Simulation summary

compound; symmetry; system; functional; remark; base-10 logarithm of the number of vacancies per host atom needed to bind half of the boron atoms at 100 °C; base-10 logarithm of the number of vacancies per host atom needed to bind half of the boron atoms at 400 °C; base-10 logarithm of the number of vacancies per host atom needed to bind half of the boron atoms at 800 °C
niobium disilicide (NbSi2); P6_222; B at a vacancy trap on the Si sublattice; PBEsol on rescaled r²SCAN geometries; not checked against measurements; -28.4; -16.4; -10.8
titanium disilicide (TiSi2); Cmcm; B at a vacancy trap on the Si sublattice, energetically preferred site on the Si sublattice; r²SCAN; not checked against measurements; -37.4; -21.2; -13.7
zirconium disilicide (ZrSi2); Cmcm; B at a vacancy trap on the Si sublattice, energetically preferred site on the Si sublattice; PBEsol on rescaled r²SCAN geometries; not checked against measurements; -42.1; -23.6; -15.0